Relaxed structures from a DFT study of a Si vacancy near the interface of nitrided SiO2 on Si0.75Ge0.25(110) strained to Si

They can include metastable forms and reference structures, such as a clean host or a free molecule. Learned potentials proposed many of the starting structures, and made any amorphous part.

A periodic cell (Ge24H4N8O68Si130, charge +2), relaxed in r2SCAN:
234
Lattice="10.8886 0 0 0 11.5491 0 -0.7137 -0.4219 31.6983" pbc="T T T"
Si 1.337 7.77 0.497
Si 2.512 5.633 0.669
Si 7.754 1.758 0.864
Si 7.947 5.496 0.93
Si 6.67 7.475 0.913
Si 2.807 9.531 0.875
Si 6.535 11.334 0.924
Si 7.944 9.435 1.026
Si 1.226 11.338 0.993
Si 2.329 1.874 1.071
Si 6.5 3.68 1.148
Si 1.057 3.849 1.094
Ge 10.788 7.582 2.611
Si 9.298 1.76 2.72
Si 3.771 5.698 2.744
Si 9.308 5.674 2.833
Si 3.771 1.724 2.938
Ge 5.299 7.506 2.877
Si 3.946 9.477 2.899
Si 9.33 9.488 2.908
Si 5.219 11.401 2.888
Si 10.706 11.388 2.901
Ge 5.094 3.712 3.011
Si 10.588 3.727 2.951
Si 7.946 1.764 4.696
Si 2.496 5.632 4.732
Si 1.122 7.533 4.725
Si 1.133 3.723 4.803
Si 6.612 3.717 4.845
Si 7.983 5.638 4.794
Ge 2.515 9.45 4.811
Si 6.577 11.422 4.803
Ge 2.462 1.739 4.899
Si 6.595 7.52 4.871
Ge 7.97 9.459 4.865
Si 1.081 11.372 4.867
Ge 9.28 1.737 6.702
Si 3.876 5.613 6.68
Si 9.322 5.649 6.727
Si 10.696 7.539 6.716
Ge 3.9 1.76 6.848
Si 5.275 3.706 6.776
Ge 10.704 3.698 6.778
Si 5.233 7.524 6.783
Si 9.314 9.441 6.836
Si 3.888 9.461 6.782
Si 5.277 11.349 6.779
Si 10.663 11.334 6.795
Si 7.944 1.724 8.698
Si 1.163 3.648 8.738
Si 6.6 3.66 8.695
Ge 2.532 5.592 8.682
Ge 7.963 5.607 8.691
Si 6.563 7.55 8.736
Si 1.146 7.552 8.68
Si 2.555 9.421 8.725
Si 6.611 11.354 8.721
Si 2.533 1.744 8.804
Si 7.969 9.427 8.769
Ge 1.139 11.363 8.753
Si 9.294 1.723 10.631
Si -0.2 3.602 10.637
Si 3.907 5.619 10.636
Si 3.865 1.726 10.732
Ge 5.255 3.655 10.665
Ge 9.37 5.605 10.675
Si 5.249 7.515 10.693
Si -0.151 7.555 10.673
Si 3.862 9.413 10.689
Si 9.301 9.412 10.716
Si -0.236 11.338 10.718
Ge 5.276 11.334 10.726
Si 1.138 3.605 12.542
Si 7.977 1.74 12.585
Si 6.608 3.647 12.618
Ge 2.482 5.564 12.562
Si 1.157 7.552 12.645
Si 2.549 9.441 12.642
Si 1.174 11.354 12.605
Si 2.543 1.702 12.674
Ge 7.978 5.597 12.681
Si 6.487 7.466 12.693
Ge 7.99 9.349 12.749
Si 6.662 11.363 12.712
Si 5.229 3.568 14.505
Si -0.127 3.719 14.503
Si 3.92 1.637 14.613
Ge 9.328 1.797 14.554
Si 9.405 5.627 14.612
Si 3.922 9.474 14.569
Ge -0.177 11.338 14.574
Ge 3.64 5.36 14.691
Si 5.111 7.438 14.655
Si 0.002 7.45 14.716
Si 9.428 9.36 14.707
Si 5.354 11.321 14.672
Si 1.56 3.939 16.138
Si 6.506 3.71 16.427
Si 6.645 7.633 16.442
Si 2.469 1.787 16.474
Ge 7.935 5.626 16.525
Si 2.627 9.599 16.508
Si 1.106 -0.139 16.56
Ge 7.953 1.823 16.57
Ge 1.651 7.412 16.648
Si 8.091 9.478 16.643
Si 6.642 -0.19 16.701
Si 3.598 5.926 18.037
Si 0.151 3.991 18.083
Si 4.999 3.864 18.201
Si 5.189 7.681 18.221
Si 9.577 2.074 18.288
Si 9.534 5.796 18.257
Si 3.711 1.832 18.44
Si 0.086 7.606 18.39
Si -0.232 0 18.529
Si 3.813 9.528 18.52
Si 5.138 -0.009 18.58
Si 9.489 9.451 18.59
O 6.045 4.239 19.441
O 1.051 4.118 19.459
H 8.886 2.395 19.576
O 3.226 5.962 19.63
O 5.881 7.431 19.671
O 2.758 9.013 19.689
O 0.72 0.233 19.84
O 9.136 5.934 19.866
O 8.645 9.047 19.943
N 0.669 7.188 20.01
O 5.677 0.52 20.085
N 3.154 1.413 20.085
Si 1.65 1.093 20.841
Si 1.852 8.182 20.788
Si 10.299 6.398 20.949
Si 4.608 1.348 21.046
Si 1.061 3.997 21.091
Si 5.906 4.123 21.073
Si 3.427 5.786 21.249
O 4.881 2.915 21.308
Si 5.897 7.184 21.272
O 0.882 2.42 21.389
Si 8.535 8.504 21.482
O 2.513 4.507 21.629
N 5.149 5.623 21.58
O 1.099 9.344 21.629
O 7.425 7.346 21.675
O 7.286 3.592 21.762
N -0.207 4.941 21.783
N 2.823 7.262 21.918
O 9.826 7.62 21.911
O 1.975 0.221 22.144
O 5.159 8.377 22.085
O 8.254 9.815 22.349
O 4.651 0.694 22.508
O 8.212 0.957 22.465
Si 1.725 10.313 22.762
Si 7.768 2.485 22.897
Si 3.827 8.218 23
O 3.12 9.647 23.242
Si 9.999 4.552 23.34
Si 8.036 11.092 23.302
O 9.135 3.164 23.463
O 8.98 5.712 23.82
Si 5.503 0.818 23.886
O 6.451 2.183 23.858
O 6.54 11.117 23.933
O 0.714 10.463 23.968
O 0.45 4.488 24.258
O 4.235 7.64 24.453
O 9.075 10.92 24.516
O 6.734 6.865 24.703
O 4.419 0.72 25.095
Si 8.144 6.178 25.138
Si -0.35 10.658 25.134
Si 5.323 7.011 25.485
Si 0.901 5.206 25.632
O 0.761 6.842 25.587
O 4.786 5.557 25.884
O 9.019 7.308 25.89
O 0.027 0.434 25.983
O 2.368 4.657 26.049
H 7.865 5.028 26.005
O -0.259 9.33 26.065
Si -0.394 7.74 26.353
Si 4.134 -0.041 26.502
O 4.951 10.135 26.496
O -0.258 4.774 26.682
Si 3.81 4.713 26.823
O 5.548 7.756 26.917
O 2.604 11.103 26.92
O 4.633 3.325 27.044
Si -0.449 0.825 27.475
O 8.951 0.184 27.622
Si 5.609 9.201 27.629
O 4.735 0.838 27.709
O -0.46 2.404 27.726
O -0.267 7.464 27.947
O 7.131 9.7 27.85
Si -0.197 3.955 28.056
Si 4.835 2.322 28.303
O 3.567 5.349 28.301
Si 1.891 10.761 28.352
O 0.603 0.162 28.525
O 1.49 9.212 28.609
Si 8.187 10.675 28.571
O 1.259 4.189 28.698
O 9.604 4.562 29.091
O 4.8 9.241 29.067
O 6.185 2.311 29.203
Si 0.699 7.896 29.16
O 9.324 9.739 29.238
O 3.621 2.71 29.283
Si 2.317 5.237 29.332
O 1.766 6.737 29.481
O 2.955 11.073 29.553
O 7.416 -0.005 29.699
O 8.592 2.393 29.993
Si 7.246 1.535 30.175
Si 3.993 10.024 30.25
Si 9.125 3.843 30.451
H 2.673 0.979 30.718
N -0.108 8.037 30.699
Si 3.412 3.099 30.833
Si 9.66 9.344 30.759
N 2.64 4.652 30.922
O 8.074 4.8 31.226
O 4.967 10.893 31.204
O 3.122 9.077 31.256
N 2.595 1.732 31.399
O -0.521 3.503 31.407
H 5.044 7.085 31.432
O 4.853 3.329 31.512
O 8.28 8.921 31.466
O -0.588 10.659 31.48

A periodic cell (Ge24H4N8O68Si130, charge +2), relaxed in r2SCAN:
234
Lattice="10.8886 0 0 0 11.5491 0 -0.7137 -0.4219 31.6983" pbc="T T T"
Si 1.358 7.787 0.534
Si 2.536 5.658 0.685
Si 7.768 1.792 0.879
Si 7.972 5.533 0.93
Si 6.7 7.512 0.906
Si 2.817 9.558 0.898
Si 6.552 11.362 0.929
Si 7.966 9.476 1.026
Si 1.252 11.368 0.991
Si 2.356 1.902 1.079
Si 1.086 3.873 1.101
Si 6.526 3.72 1.151
Ge 10.805 7.632 2.623
Si 9.33 1.807 2.723
Si 3.797 5.748 2.748
Si 9.333 5.721 2.832
Si 3.802 1.773 2.94
Ge 5.323 7.562 2.867
Si 3.975 9.526 2.905
Si 9.359 9.54 2.898
Si 10.73 11.444 2.891
Si 5.239 11.456 2.885
Ge 5.115 3.771 3.006
Si 10.611 3.782 2.954
Si 7.969 1.841 4.69
Si 2.514 5.708 4.731
Si 1.151 7.602 4.729
Si 6.61 -0.058 4.793
Si 1.162 3.79 4.808
Si 6.645 3.786 4.836
Si 8.005 5.714 4.79
Ge 2.536 9.528 4.81
Ge 7.989 9.535 4.848
Ge 2.484 1.818 4.892
Si 6.626 7.586 4.855
Si 1.113 11.442 4.854
Ge 9.308 1.83 6.697
Si 3.91 5.697 6.669
Si 9.35 5.735 6.72
Si 10.709 7.638 6.701
Ge 3.937 1.855 6.833
Si 5.307 3.804 6.761
Ge 10.725 3.799 6.779
Si 5.257 7.621 6.757
Si 3.924 9.549 6.77
Si 9.341 9.534 6.81
Si 10.682 11.436 6.771
Si 5.304 11.451 6.765
Si 1.178 7.655 8.647
Ge 1.188 -0.07 8.709
Si 6.644 -0.08 8.707
Si 7.972 1.848 8.693
Si 1.192 3.759 8.741
Si 6.622 3.763 8.692
Ge 2.556 5.708 8.658
Ge 7.977 5.717 8.674
Si 6.592 7.658 8.702
Si 2.575 9.537 8.699
Si 7.989 9.548 8.731
Si 2.557 1.87 8.775
Si 9.346 1.854 10.624
Si 3.914 5.747 10.625
Ge 9.401 5.718 10.648
Si 5.263 7.65 10.641
Si -0.136 7.68 10.616
Si 9.372 9.569 10.64
Si -0.185 -0.06 10.661
Ge 5.275 -0.072 10.691
Si 3.868 1.854 10.716
Si -0.149 3.744 10.66
Ge 5.258 3.787 10.65
Si 3.879 9.538 10.664
Si 6.623 7.674 12.548
Si 1.172 -0.068 12.586
Si 8.009 1.877 12.568
Si 1.184 3.756 12.598
Si 6.634 3.753 12.591
Ge 2.519 5.737 12.567
Ge 7.986 5.719 12.634
Si 1.151 7.689 12.591
Si 2.542 9.575 12.607
Ge 8.032 9.567 12.618
Si 6.657 -0.032 12.671
Si 2.542 1.834 12.663
Si 5.244 3.728 14.473
Ge 4.012 5.76 14.498
Si 5.327 7.738 14.473
Si 3.909 9.618 14.535
Ge -0.205 -0.104 14.552
Si 5.32 -0.078 14.625
Si 3.905 1.804 14.611
Ge 9.356 1.928 14.554
Si -0.088 3.872 14.56
Si 9.385 5.733 14.576
Si -0.148 7.64 14.561
Si 9.323 9.507 14.636
Si 6.558 3.775 16.376
Ge 1.376 7.712 16.425
Si 1.062 -0.072 16.546
Si 2.452 1.772 16.484
Si 1.222 3.699 16.519
Ge 7.926 5.716 16.495
Si 6.584 7.668 16.455
Si 2.56 9.727 16.47
Ge 7.911 1.798 16.552
Si 8.053 9.501 16.635
Si 6.588 -0.192 16.657
Si 3.121 6.128 16.653
O 2.341 4.768 17.152
Si 4.827 7.394 17.979
Si 5.311 3.458 18.278
Si -0.246 3.695 18.28
Si 9.471 5.688 18.26
Si 0.05 7.482 18.364
Si -0.265 -0.07 18.517
Si 3.685 1.7 18.471
Si 9.258 1.828 18.496
Si 3.737 9.397 18.468
Si 9.512 9.378 18.538
Si 5.129 -0.152 18.572
O 0.856 3.955 19.505
O 6.16 4.069 19.544
O 5.261 6.946 19.521
H 8.415 1.887 19.723
O 2.764 8.864 19.731
O 0.683 0.205 19.838
O 9.089 5.865 19.876
O 8.628 9.127 19.907
N 0.681 7.04 20.016
O 5.638 0.372 20.103
N 3.14 1.334 20.127
Si 1.82 8.057 20.79
Si 1.623 1.013 20.859
Si 10.243 6.311 20.947
Si 4.593 1.199 21.079
Si 0.943 3.882 21.102
Si 5.736 7.057 21.056
Si 5.938 3.944 21.164
O 7.287 7.291 21.222
O 4.886 2.772 21.373
Si 8.423 8.446 21.36
O 0.884 2.326 21.502
O 2.487 4.408 21.465
N 5.127 5.46 21.651
Si 3.449 5.612 21.728
O 1.09 9.187 21.686
N -0.246 4.874 21.831
O 7.31 3.476 21.871
O 9.678 7.537 21.855
O 5.119 8.278 21.931
N 2.822 7.136 21.983
O 1.949 0.101 22.13
O 8.067 9.65 22.351
O 4.663 0.565 22.546
O 8.213 0.825 22.524
Si 1.719 10.211 22.775
Si 7.801 2.349 22.989
Si 3.891 8.194 22.984
O 3.158 9.592 23.197
Si 8.001 10.935 23.324
Si 9.995 4.466 23.403
O 9.17 3.049 23.53
Si 5.499 0.713 23.939
O 6.464 2.068 23.92
O 8.961 5.61 23.869
O 0.766 10.358 24.018
O 6.528 11.007 24.006
O 0.483 4.45 24.265
O 4.329 7.617 24.408
O 9.102 10.725 24.467
O 6.774 6.822 24.725
O 4.393 0.664 25.114
Si 8.167 6.123 25.199
Si -0.337 10.573 25.155
Si 5.368 6.988 25.512
O 0.796 6.8 25.606
Si 0.924 5.163 25.657
O 4.775 5.549 25.866
O 9.06 7.257 25.904
O -0.015 0.39 25.955
O 2.397 4.608 26.034
H 7.862 4.997 26.088
O -0.23 9.276 26.112
Si -0.359 7.687 26.397
Si 4.121 -0.071 26.544
O 4.947 10.109 26.527
O -0.255 4.735 26.675
Si 3.83 4.689 26.838
O 5.572 7.744 26.928
O 2.59 11.075 26.927
O 4.675 3.317 27.048
Si -0.458 0.799 27.464
O 8.941 0.167 27.609
O 4.726 0.833 27.721
O -0.439 2.381 27.698
Si 5.62 9.189 27.666
O 7.142 9.688 27.868
O -0.248 7.406 27.98
Si -0.184 3.928 28.067
Si 4.861 2.316 28.321
O 3.574 5.349 28.292
Si 1.884 10.736 28.369
O 0.595 0.14 28.507
O 1.484 9.19 28.606
Si 8.201 10.665 28.592
O 1.278 4.188 28.68
O 9.615 4.542 29.082
O 4.806 9.226 29.088
O 6.219 2.291 29.195
Si 0.71 7.878 29.195
O 9.355 9.734 29.231
O 3.648 2.73 29.285
Si 2.331 5.229 29.346
O 1.793 6.732 29.486
O 2.96 11.058 29.551
O 7.443 -0.008 29.716
O 8.621 2.39 29.996
Si 7.274 1.534 30.203
Si 4.001 10.024 30.274
Si 9.146 3.843 30.464
H 2.717 0.985 30.735
N -0.091 8.041 30.719
Si 3.445 3.112 30.846
Si 9.689 9.361 30.768
N 2.657 4.656 30.926
O 8.096 4.809 31.221
O 4.978 10.912 31.201
O 3.128 9.08 31.267
N 2.634 1.744 31.406
O -0.484 3.522 31.4
H 5.082 7.13 31.419
O 4.894 3.357 31.496
O 8.297 8.961 31.456
O -0.549 10.683 31.459

A periodic cell (Ge24H4N8O68Si130, charge -1, net moment 1 μB), relaxed in r2SCAN:
234
Lattice="10.8886 0 0 0 11.5491 0 -0.7137 -0.4219 31.6983" pbc="T T T"
Si 1.344 7.779 0.53
Si 2.517 5.644 0.688
Si 7.751 1.77 0.87
Si 7.968 5.512 0.937
Si 6.696 7.495 0.918
Si 2.813 9.544 0.891
Si 6.533 11.34 0.926
Si 7.961 9.462 1.034
Si 1.241 11.355 1.003
Si 2.347 1.889 1.102
Si 1.069 3.856 1.117
Si 6.513 3.703 1.156
Ge 10.792 7.626 2.631
Si 9.306 1.799 2.733
Si 3.777 5.739 2.754
Si 9.315 5.713 2.845
Ge 5.309 7.552 2.878
Si 3.956 9.517 2.907
Si 9.34 9.533 2.913
Si 5.224 11.447 2.888
Si 10.714 11.437 2.903
Si 3.786 1.765 2.962
Ge 5.105 3.763 3.017
Si 10.594 3.773 2.97
Si 7.949 1.839 4.708
Si 2.496 5.705 4.744
Si 1.131 7.6 4.743
Si 6.584 -0.059 4.808
Si 1.138 3.788 4.832
Si 7.986 5.713 4.81
Ge 2.518 9.527 4.821
Ge 2.467 1.817 4.915
Si 6.62 3.784 4.861
Si 6.6 7.583 4.878
Ge 7.968 9.534 4.867
Si 1.09 11.441 4.874
Ge 9.282 1.834 6.725
Si 3.877 5.701 6.695
Si 9.325 5.738 6.745
Si 10.688 7.643 6.717
Si 5.277 -0.091 6.786
Si 5.28 3.808 6.79
Ge 10.705 3.803 6.809
Si 5.23 7.625 6.784
Si 9.315 9.539 6.833
Si 3.895 9.555 6.792
Si 10.661 11.441 6.796
Ge 3.903 1.859 6.867
Si 6.61 -0.067 8.734
Si 7.942 1.86 8.724
Si 6.592 3.776 8.725
Ge 2.528 5.719 8.692
Ge 7.957 5.726 8.705
Si 1.146 7.667 8.67
Si 6.567 7.665 8.733
Si 2.549 9.55 8.728
Ge 1.142 -0.064 8.755
Si 2.522 1.879 8.815
Si 1.158 3.77 8.785
Si 7.957 9.561 8.754
Si -0.179 7.702 10.633
Ge 5.254 -0.044 10.73
Si 10.646 -0.049 10.714
Si 3.841 1.878 10.749
Si 9.295 1.881 10.673
Si -0.183 3.756 10.713
Ge 5.236 3.81 10.69
Ge 9.363 5.731 10.694
Si 3.885 5.766 10.662
Si 5.246 7.656 10.677
Si 3.865 9.55 10.69
Si 9.304 9.572 10.685
Si 1.165 -0.047 12.606
Si 7.985 1.94 12.643
Si 1.165 3.793 12.644
Ge 2.512 5.762 12.611
Si 6.524 7.64 12.649
Si 1.114 7.696 12.59
Si 2.519 9.585 12.62
Si 6.647 0.012 12.712
Si 2.522 1.863 12.698
Si 6.551 3.798 12.679
Ge 7.954 5.724 12.69
Ge 7.95 9.56 12.674
Si 5.097 3.84 14.538
Si 3.921 9.635 14.529
Ge -0.199 -0.051 14.566
Ge 9.402 2.007 14.609
Si 9.386 5.741 14.616
Si 5.161 7.639 14.563
Si -0.177 7.677 14.569
Si 9.333 9.561 14.628
Si 5.306 -0.043 14.656
Si 3.881 1.839 14.652
Si 0.015 3.95 14.688
Ge 3.583 5.778 14.824
Ge 1.5 7.535 16.286
Si 6.445 3.763 16.415
Si 6.633 7.703 16.402
Si 2.561 9.674 16.429
Si 1.108 -0.039 16.544
Si 2.439 1.906 16.538
Ge 7.902 1.882 16.547
Ge 7.876 5.682 16.51
Si 1.594 4.098 16.603
Si 8.075 9.539 16.609
Si 6.62 -0.149 16.666
O 3.964 6.547 17.761
Si 5.099 7.676 18.13
Si -0.057 3.771 18.203
Si 9.485 5.675 18.232
Si 0.095 7.449 18.231
Si 5.108 3.64 18.326
Si 3.755 1.695 18.445
Si 9.383 1.91 18.4
Si 3.772 9.507 18.428
Si -0.242 -0.061 18.504
Si 3.34 5.188 18.471
Si 9.552 9.355 18.503
Si 5.132 -0.105 18.558
O 0.912 3.92 19.55
O 6.302 3.931 19.474
O 5.786 7.324 19.564
O 2.694 8.99 19.595
H 8.636 2.07 19.682
O 0.688 0.22 19.841
O 9.125 5.873 19.856
N 0.701 7.046 19.894
O 8.687 8.995 19.877
O 5.665 0.374 20.105
N 3.159 1.344 20.124
Si 1.854 8.076 20.657
Si 1.657 1.002 20.86
Si 10.325 6.302 20.886
Si 4.621 1.241 21.046
Si 3.445 5.598 20.956
Si 6 3.982 21.069
Si 5.908 7.057 21.147
Si 1.04 3.863 21.155
O 4.961 2.792 21.348
N 5.184 5.488 21.44
Si 8.555 8.413 21.385
O 0.916 2.298 21.544
O 7.44 7.252 21.533
O 2.519 4.402 21.575
O 1.087 9.169 21.591
N 2.896 7.118 21.683
N -0.209 4.868 21.808
O 9.845 7.534 21.843
O 7.349 3.528 21.87
O 5.215 8.233 22.035
O 1.978 0.052 22.119
O 8.251 9.703 22.302
O 4.662 0.601 22.528
O 8.254 0.868 22.488
Si 1.731 10.139 22.705
Si 3.844 8.032 22.859
Si 7.821 2.391 22.952
O 3.125 9.449 23.153
Si 8.052 10.973 23.264
Si 10.004 4.49 23.352
O 9.183 3.076 23.538
O 8.976 5.641 23.84
Si 5.534 0.723 23.883
O 6.503 2.069 23.909
O 6.564 11.011 23.922
O 0.762 10.295 23.962
O 0.46 4.452 24.276
O 4.215 7.467 24.348
O 9.106 10.785 24.468
O 6.738 6.815 24.693
O 4.451 0.666 25.101
Si 8.142 6.128 25.142
Si -0.32 10.563 25.096
Si 5.306 6.948 25.435
Si 0.908 5.167 25.643
O 0.768 6.802 25.618
O 0.03 0.365 25.928
O 4.811 5.499 25.905
O 9.019 7.259 25.891
H 7.852 4.995 26.03
O 2.378 4.623 26.057
O -0.253 9.279 26.09
Si -0.399 7.692 26.372
Si 4.151 -0.077 26.507
O 4.995 10.119 26.503
O -0.248 4.733 26.696
Si 3.816 4.672 26.835
O 5.511 7.731 26.861
O 2.623 11.04 26.906
O 4.629 3.279 27.055
Si -0.446 0.762 27.422
O 8.953 0.122 27.576
Si 5.615 9.151 27.623
O 4.717 0.806 27.728
O -0.455 2.345 27.682
O 7.145 9.623 27.873
O -0.3 7.431 27.968
Si -0.186 3.89 28.055
Si 4.837 2.288 28.322
O 3.564 5.312 28.308
Si 1.899 10.707 28.336
O 0.608 0.11 28.475
O 1.496 9.16 28.591
Si 8.196 10.635 28.562
O 1.273 4.115 28.695
O 9.62 4.505 29.088
O 4.794 9.2 29.054
O 6.199 2.281 29.198
Si 0.685 7.863 29.171
O 9.352 9.73 29.237
O 3.634 2.691 29.305
Si 2.307 5.19 29.337
O 1.735 6.682 29.453
O 2.954 11.034 29.539
O 7.428 -0.022 29.67
O 8.604 2.365 29.993
Si 7.256 1.509 30.189
Si 3.998 9.995 30.249
Si 9.141 3.812 30.467
N -0.097 8.036 30.71
H 2.699 0.97 30.751
Si 9.683 9.354 30.769
Si 3.429 3.095 30.857
N 2.635 4.637 30.928
O 8.095 4.785 31.224
O 4.98 10.875 31.183
O 3.121 9.059 31.253
N 2.629 1.724 31.428
O -0.5 3.477 31.411
H 5.086 7.116 31.424
O 4.876 3.359 31.504
O 8.291 8.952 31.46
O -0.557 10.675 31.465

A periodic cell (Ge24H4N8O68Si130, charge +1, net moment 1 μB), relaxed in r2SCAN:
234
Lattice="10.8886 0 0 0 11.5491 0 -0.7137 -0.4219 31.6983" pbc="T T T"
Si 1.357 7.787 0.536
Si 2.535 5.658 0.688
Si 7.767 1.79 0.88
Si 7.976 5.531 0.933
Si 6.703 7.51 0.908
Si 2.819 9.556 0.898
Si 6.551 11.36 0.931
Si 7.969 9.475 1.029
Si 1.254 11.368 0.993
Si 2.36 1.902 1.084
Si 1.086 3.871 1.103
Si 6.527 3.72 1.153
Ge 10.807 7.631 2.627
Si 9.329 1.805 2.726
Si 3.797 5.747 2.751
Si 9.334 5.719 2.835
Si 3.802 1.772 2.945
Ge 5.324 7.56 2.868
Si 3.974 9.524 2.906
Si 9.359 9.539 2.901
Si 10.731 11.443 2.893
Si 5.239 11.454 2.886
Ge 5.117 3.769 3.009
Si 10.612 3.78 2.956
Si 7.969 1.839 4.694
Si 2.514 5.706 4.735
Si 1.152 7.6 4.734
Si 6.609 -0.059 4.797
Si 1.161 3.788 4.812
Si 6.644 3.784 4.842
Si 8.006 5.712 4.794
Ge 2.536 9.527 4.814
Ge 2.486 1.817 4.897
Si 6.625 7.584 4.858
Ge 7.99 9.534 4.852
Si 1.112 11.441 4.858
Ge 9.306 1.828 6.703
Si 3.908 5.695 6.676
Si 9.348 5.732 6.726
Si 10.708 7.636 6.707
Ge 3.936 1.853 6.84
Si 5.307 3.802 6.769
Ge 10.725 3.797 6.783
Si 5.256 7.619 6.76
Si 3.923 9.547 6.775
Si 9.34 9.532 6.815
Si 5.304 11.449 6.77
Si 10.682 11.435 6.775
Ge 1.185 -0.072 8.716
Si 6.641 -0.083 8.713
Si 7.97 1.847 8.701
Si 1.19 3.757 8.746
Si 6.619 3.761 8.703
Ge 2.556 5.707 8.667
Ge 7.978 5.715 8.681
Si 1.176 7.653 8.654
Si 6.592 7.654 8.705
Si 2.573 9.536 8.704
Si 7.987 9.546 8.737
Si 2.556 1.869 8.782
Si 9.34 1.852 10.634
Si 3.911 5.743 10.637
Si 5.263 7.646 10.642
Si -0.138 7.679 10.624
Si 9.369 9.567 10.646
Si -0.188 -0.062 10.668
Ge 5.271 -0.074 10.697
Si 3.865 1.852 10.722
Si -0.151 3.741 10.666
Ge 5.257 3.785 10.664
Ge 9.399 5.715 10.657
Si 3.88 9.532 10.667
Si 1.174 -0.077 12.59
Si 8.002 1.876 12.577
Si 1.181 3.752 12.604
Si 6.629 3.753 12.608
Ge 2.518 5.732 12.582
Ge 7.982 5.719 12.641
Si 1.148 7.683 12.598
Si 6.621 7.674 12.551
Si 2.543 9.57 12.608
Ge 8.028 9.568 12.625
Si 6.651 -0.033 12.677
Si 2.54 1.829 12.669
Ge -0.204 -0.104 14.549
Si 5.254 3.73 14.5
Ge 4.014 5.757 14.513
Si 5.325 7.735 14.475
Si 3.911 9.618 14.537
Si 5.316 -0.073 14.634
Si 3.901 1.812 14.612
Ge 9.342 1.911 14.566
Si -0.111 3.857 14.552
Si 9.373 5.724 14.587
Si -0.16 7.634 14.564
Si 9.322 9.504 14.642
Si 6.505 3.742 16.445
Ge 1.373 7.717 16.419
Si 1.075 -0.058 16.536
Si 2.466 1.787 16.499
Ge 7.894 1.817 16.547
Si 1.2 3.69 16.502
Ge 7.892 5.678 16.49
Si 6.582 7.653 16.456
Si 2.56 9.731 16.47
Si 8.037 9.499 16.635
Si 6.585 -0.186 16.667
Si 3.114 6.133 16.665
O 2.279 4.795 17.126
Si 4.811 7.393 17.972
Si 9.456 5.68 18.246
Si -0.262 3.684 18.27
Si 5.129 3.746 18.324
Si 0.037 7.476 18.347
Si -0.256 -0.067 18.503
Si 3.733 1.765 18.464
Si 9.249 1.815 18.486
Si 3.752 9.407 18.462
Si 9.516 9.38 18.527
Si 5.099 -0.118 18.569
O 0.845 3.95 19.495
O 5.264 6.968 19.519
O 6.227 4.072 19.555
H 8.408 1.86 19.715
O 2.76 8.876 19.722
O 0.697 0.205 19.824
O 9.089 5.863 19.869
O 8.639 9.14 19.909
N 0.681 7.035 20
O 5.633 0.367 20.112
N 3.146 1.372 20.126
Si 1.638 1.019 20.84
Si 1.821 8.055 20.768
Si 10.247 6.307 20.933
Si 5.741 7.061 21.05
Si 4.597 1.22 21.07
Si 0.947 3.875 21.087
Si 5.974 3.951 21.148
O 7.292 7.3 21.223
O 4.922 2.781 21.388
Si 8.434 8.448 21.352
O 0.88 2.321 21.498
O 2.488 4.404 21.456
N 5.14 5.465 21.648
Si 3.461 5.607 21.686
O 1.086 9.174 21.677
N -0.241 4.871 21.825
O 9.684 7.531 21.848
O 7.333 3.495 21.9
O 5.126 8.279 21.937
N 2.826 7.13 21.96
O 1.955 0.095 22.111
O 8.088 9.647 22.358
O 4.655 0.583 22.545
O 8.223 0.828 22.531
Si 1.715 10.208 22.754
Si 7.811 2.355 22.996
Si 3.884 8.184 22.968
O 3.145 9.579 23.199
Si 8.001 10.937 23.319
Si 10.002 4.464 23.392
O 9.186 3.045 23.548
Si 5.501 0.719 23.926
O 6.477 2.065 23.932
O 8.969 5.608 23.867
O 0.753 10.366 23.995
O 6.524 11.005 23.992
O 0.488 4.454 24.266
O 4.322 7.612 24.402
O 9.089 10.731 24.482
O 6.775 6.822 24.721
O 4.401 0.669 25.114
Si -0.338 10.576 25.14
Si 8.17 6.124 25.189
Si 5.366 6.99 25.499
O 0.8 6.802 25.611
Si 0.926 5.165 25.654
O -0.009 0.388 25.95
O 4.78 5.55 25.872
O 9.061 7.261 25.896
O 2.398 4.611 26.04
H 7.867 5.003 26.085
O -0.222 9.279 26.103
Si -0.359 7.692 26.39
Si 4.127 -0.068 26.537
O 4.957 10.115 26.526
O -0.249 4.738 26.678
Si 3.832 4.692 26.838
O 5.57 7.746 26.919
O 2.597 11.071 26.924
O 4.675 3.319 27.051
Si -0.454 0.795 27.456
O 8.945 0.165 27.607
O 4.723 0.834 27.723
O -0.437 2.377 27.695
Si 5.623 9.187 27.66
O 7.145 9.681 27.871
O -0.255 7.415 27.976
Si -0.181 3.924 28.064
Si 4.86 2.316 28.322
O 3.575 5.348 28.296
Si 1.889 10.733 28.364
O 0.6 0.138 28.502
O 1.487 9.188 28.604
Si 8.203 10.664 28.59
O 1.281 4.178 28.682
O 9.618 4.538 29.083
O 4.807 9.223 29.084
O 6.218 2.291 29.196
Si 0.706 7.878 29.191
O 9.358 9.736 29.232
O 3.649 2.729 29.288
Si 2.33 5.225 29.345
O 1.784 6.726 29.479
O 2.961 11.056 29.549
O 7.443 -0.008 29.711
O 8.62 2.388 29.995
Si 7.273 1.532 30.204
Si 4.003 10.021 30.271
Si 9.149 3.839 30.465
H 2.719 0.987 30.737
N -0.092 8.041 30.718
Si 3.446 3.114 30.849
Si 9.691 9.362 30.769
N 2.657 4.656 30.927
O 8.1 4.806 31.222
O 4.981 10.907 31.198
O 3.128 9.077 31.264
N 2.639 1.744 31.409
O -0.481 3.514 31.398
H 5.09 7.129 31.417
O 4.896 3.363 31.496
O 8.297 8.964 31.455
O -0.546 10.684 31.458
